DFT results

- melt-quenched amorphous InGaZnO4 (quench rate 270 K/ps), O atom (of a hydroxyl; neighbours Zn at 2.04 Å (which has 4 O), In at 2.15 Å (5 O), In at 2.28 Å (4 O); H at 1.005 Å; 1.01 Å from the defect) at interstitial H (charge -1; as a hydroxyl; nearest metals In at 2.4 Å, In at 2.6 Å, Zn at 2.6 Å, Zn at 2.8 Å and Ga at 2.9 Å): HSE06 on r²SCAN geometries (remark: such values missed their lab check; a learned potential made the glass; it may ionize in a larger cell; metals trap two of the electrons, and in HSE06 such forms are almost never as stable as charge +1; includes a lasting rearrangement of the glass; the sign means little, as η is near 1) oxygen-17 quadrupolar coupling C_Q 3.92 MHz, electric field gradient asymmetry parameter 0.96
- amorphous InZnO_x (In/Zn = 1/2), O atom (neighbours Zn at 1.93 Å (which has 4 O), In at 2.06 Å (5 O), In at 2.14 Å (6 O); 3.21 Å from the defect) at an O vacancy holding one H (charge +1; as H on metal; the missing O was bonded to 3 Zn; nearest metals Zn at 1.7 Å, Zn at 1.8 Å, Zn at 2.7 Å, Zn at 2.9 Å and Zn at 3.2 Å): DFT-r2SCAN (remark: such values missed their lab check; a learned potential made the glass) oxygen-17 quadrupolar coupling C_Q 3.37 MHz, electric field gradient asymmetry parameter 0.56
- amorphous InGaO_x (In/Ga = 2/1), O atom (bonded to 2 In and 1 Ga; 2.65 Å from the defect) at an O vacancy holding one H (charge -1; as H on metal; the missing O was bonded to 2 In and 2 Ga; nearest metals In at 1.6 Å, In at 2.0 Å, Ga at 2.2 Å, Ga at 3.0 Å and Ga at 3.3 Å): HSE06 on r²SCAN geometries (remark: such values missed their lab check; a learned potential made the glass; it may ionize in a larger cell; metals trap two of the electrons, and in HSE06 such forms are almost never as stable as charge +1; includes a lasting rearrangement of the glass) oxygen-17 quadrupolar coupling C_Q 3.17 MHz
- amorphous mixed oxide of indium, gallium and zinc in the atomic proportions 4:2:3, O atom (bonded to 1 In, 1 Ga and 2 Zn; 3.21 Å from the defect) at an O vacancy with one H 2.2 Å away (charge -1; as H on metal; the missing O was bonded to 2 In and 2 Ga; the metals nearest to the vacant site are In at 1.5 Å, Zn at 1.7 Å, In at 2.3 Å, Ga at 2.8 Å and Ga at 3.7 Å): DFT-r2SCAN (remark: such values missed their lab check; a learned potential made the glass; metals trap two of the electrons, and in HSE06 such forms are almost never as stable as charge +1) oxygen-17 quadrupolar coupling C_Q 3.44 MHz, electric field gradient asymmetry parameter 0.46
- amorphous mixed oxide of indium, gallium and zinc in the atomic proportions 2:3:1, O atom (bonded to 1 In, 1 Ga and 1 Zn at 1.90 to 2.15 Å), pristine, quenched model 3: DFT-r2SCAN (remark: such values missed their lab check; a learned potential made the glass) oxygen-17 quadrupolar coupling C_Q 2.89 MHz, electric field gradient asymmetry parameter 0.50
- amorphous In-Ga oxide (In:Ga = 1:1), O atom (bonded to 3 Ga; 3.07 Å from the defect) at an O vacancy (charge +2; the missing O was bonded to 3 Ga; nearest metals Ga at 2.2 Å, Ga at 2.2 Å, Ga at 2.8 Å, Ga at 2.9 Å and Ga at 3.5 Å): LAK on r²SCAN geometries (remark: such values missed their lab check; a learned potential made the glass) oxygen-17 quadrupolar coupling C_Q 5.86 MHz
- amorphous mixed oxide of indium, gallium and zinc in the atomic proportions 1:2:1, O atom (neighbours Ga at 1.80 Å (which has 4 O), Zn at 1.91 Å (4 O), Ga at 1.97 Å (4 O); 2.47 Å from the defect) at interstitial H (charge -1; as H on metal; nearest metals Ga at 1.6 Å, Zn at 2.1 Å, In at 2.8 Å, Zn at 3.0 Å and Zn at 3.2 Å): HSE06 on r²SCAN geometries (remark: such values missed their lab check; a learned potential made the glass; usually not the lowest form at this charge) oxygen-17 quadrupolar coupling C_Q 5.30 MHz, electric field gradient asymmetry parameter 0.46
- amorphous In-Ga oxide (In:Ga = 3:1), O atom (bonded to 3 In and 1 Ga; 3.51 Å from the defect) at interstitial H (charge -1; as a hydroxyl; nearest metals Ga at 2.3 Å, In at 2.6 Å, In at 2.8 Å, Ga at 3.0 Å and In at 3.3 Å): LAK on r²SCAN geometries (remark: such values missed their lab check; a learned potential made the glass; the structure isn't a minimum in HSE06; it may ionize in a larger cell; metals trap two of the electrons, and in HSE06 such forms are almost never as stable as charge +1; includes a lasting rearrangement of the glass) oxygen-17 quadrupolar coupling C_Q -3.15 MHz